CaMg3 in P63/mmc, (10-11) surface, 11.8 Å film | HSE06 | E_vac − EF: 3.46 eV
CaMnFeSi2 in I-4m2, (100)-oriented surface, film thickness 5.8 Å | r²SCAN | surface energy per unit area: 1.54 J/m^2
Ni2HfSi in Pmma, (001)-oriented surface, film thickness 18.1 Å | vdW-DF-cx | near-Fermi-level density of states (DOS, window half-width ≈ 0.2 eV): 0.686 states/eV per atom
Sr2PdAg in Fm-3m, (110)-oriented surface, film thickness 13.2 Å | r²SCAN | surface energy per unit area: 0.59 J/m^2
Ta2WVS8 in P-6m2, Br substituting for S (site 4 of 4), 1 in 24 | r2SCAN+rVV10 | near-Fermi-level density of states (DOS, window half-width ≈ 0.4 eV): 0.420 states/eV per atom | DOS spin polarization near EF: -10.72 % | maximum local spin moment: 1.017 μ_B
Hf6C5 in R-3m, Ti substituting for Hf (site 2 of 3), 1 in 18 | HISS | near-Fermi-level density of states (DOS, window half-width ≈ 0.4 eV): 0.315 states/eV per atom
WRh3Al2 in P4/mmm | PET-OMat-S (machine-learned potential) (remark: without LO-TO splitting) | maximum zone-center phonon frequency (no LO-TO splitting): 368 1/cm
Ag2PbGeS4 in Ama2, neutral antisite silver on the germanium sublattice, vs. pure elements, 32 atoms/cell | PBEsol | formation energy: 2.90 eV
Hf2ZrTiN2 in Amm2 | PBEsol+DMFT | largest lasting magnetic moment of any d shell in the paramagnetic regime: 0.070 μ_B | maximum short-time (τ = 0) d-shell moment: 1.493 μ_B | QP mass enhancement: 1.050
PtCuGa4 in P4/mmm | WC | near-Fermi-level density of states (DOS, window half-width ≈ 0.2 eV): 0.316 states/eV per atom
NdO2 (neodymium dioxide) in C2/m | TASK | maximum local spin moment: 2.879 μ_B
Ni5Cu in P4/mmm, (110)-oriented surface, film thickness 5.2 Å | r²SCAN | E_vac − EF: 4.92 eV